formula, space group, system, method, remark, result
SrAgBi, F-43m, "(110) surface, 7.5 Å film", HSE06 hybrid DFT, -, calculated energy band gap 0.78 eV
Ba2VO4, I4/mmm, -, DFT (PBEsol), -, E_f -2.77 eV/atom
AgHg2InS4, Cm, "(010) surface, 8.2 Å film", DFT (PBEsol), -, calculated energy band gap 1.10 eV
trigonal Hg3S2Se (11-20), No. 156, 8.4 Å film, PET-OMat-S+D3(BJ) (machine-learned potential), "doubtful: the cells may differ in a second way, such as a distortion that only some of them made, so their differences needn't come from the stated change", surface energy per unit area 0.31 J m-2
MgPb3S4, R-3m, "(10-10) surface, 3.5 Å film", DFT (PBEsol), -, E_vac − E_VBM 4.34 eV
trigonal Ti3Pt2NiGe3, No. 156, -, r²SCAN+rVV10, -, calculated direct band gap 1.353 eV
triclinic Ba2LaRuO6, No. 2, "Lu incorporated on the Ba sublattice (Lu_Ba), 25% Lu", r2SCAN meta-GGA, not the ground state, total magnetic moment per cell 5 μB
tetragonal Mg5ZnO6, No. 115, -, HSE06 hybrid DFT, -, E_f -2.49 eV/atom
RbSbO2, C2/c, "(001) surface, 7.0 Å film", HSE12s+SOC, -, calculated energy band gap 3.42 eV
trigonal Al3P2As, No. 156, -, revTPSS, -, calculated largest gap near EF 1.349 eV; calculated gap between the highest occupied and lowest unoccupied levels 1.349 eV
rhombohedral CoNi2Cu (11-20), No. 166, 7.4 Å film, r2SCAN meta-GGA, -, density of states N(E) averaged over approximately EF ± 0.2 eV 0.783 states/eV per atom; DOS spin polarization near EF -59.69 %; highest spin magnetic moment among all atomic sites 2.115 μB
RbTi5Se8, C2/m, -, HSE06 hybrid DFT, -, density of states N(E) averaged over approximately EF ± 0.4 eV 0.353 states/eV per atom
tetragonal AgGa6Sn, No. 123, "neutral Ga-on-Ag antisite (Ga_Ag), 32-atom cell, from the pure elements", HSE06 hybrid DFT, doubtful: it includes the strain energy of another functional's geometry, ΔEf -0.16 eV
trigonal Pb2SnSeTe2 (11-20), No. 156, 6.7 Å film, HSE06 hybrid DFT, -, surface energy per unit area 0.35 J m-2
tetragonal CdIn2Se4, No. 141, "Pb incorporated on the In sublattice (Pb_In), 1 in 8", PET-OMat-S (machine-learned potential), -, energy of substitution 0.95 eV
SnGeCSi5, P222, -, HSE06 hybrid DFT, -, calculated energy band gap 0.00 eV
YRu2Ga2C, P4/mmm, "neutral Ga vacancy, 24-atom cell", DFT (PBEsol), -, density of states N(E) averaged over approximately EF ± 0.4 eV 0.426 states/eV per atom
triclinic Bi4V2O11, No. 2, "W incorporated on the vanadium sublattice (W_V), 1 in 4", r2SCAN meta-GGA, -, cell parameter a 5.674 Å; b lattice parameter 5.640 Å; unit cell dimension c 8.317 Å; ⟨d⟩ from the doped site to its 4 NNs 1.793 Å; relative variation of the volume per atom 1.305 %
ScIrCoGa, F-43m, "(110) surface, 10.7 Å film", HSE06 hybrid DFT, -, density of states N(E) averaged over approximately EF ± 0.2 eV 0.342 states/eV per atom; highest spin magnetic moment among all atomic sites 1.806 μB
monoclinic Pd5Te (110), No. 12, 9.2 Å film, vdW-DF-cx, -, work function φ 4.91 eV
monoclinic PtCuAl4 (100), No. 12, 6.7 Å film, r2SCAN meta-GGA, -, mean NN distance 2.453 Å; z_max − z_min of the slab's atomic positions 4.543 Å; minimum atomic pair distance r_min 2.421 Å
tetragonal Nb2Ge, No. 140, "Zr incorporated on the Nb sublattice (Zr_Nb), 1 in 16", r²SCAN+SOC, -, energy of substitution -0.52 eV
ZrPtGe, Pnma, "(010) surface, 7.9 Å film", rVV10, -, density of states N(E) averaged over approximately EF ± 0.2 eV 0.703 states/eV per atom
rhombohedral CdSnO3, -, "Rh incorporated on the Sn sublattice (Rh_Sn), 1 in 8", BLYP, doubtful: it includes the strain energy of another functional's geometry, energy of substitution 2.31 eV